Simulation summary

Task: estimate the DFT (r2SCAN) result for Ba₂Pt₆SiP (R3̄m, no. 166).
Answer: ε″ (interband, 3 eV) 13 and ε″ (interband, 5 eV) 5.5

Q: What does r2SCAN+rVV10 give for C₁₆H₉BCl₄F₂N₂O (P1̄, no. 2)?
A: The number of electrons in occupied 2p states per O atom is 4.1, the occupied O 2p band center relative to the valence band maximum is -4.71 eV, the number of electrons in occupied 2p states per N atom is 3.5, the occupied N 2p band center relative to the valence band maximum is -6.12 eV, the number of electrons in occupied 3p states per Cl atom is 5.0 and the occupied Cl 3p band center relative to the valence band maximum is -4.01 eV.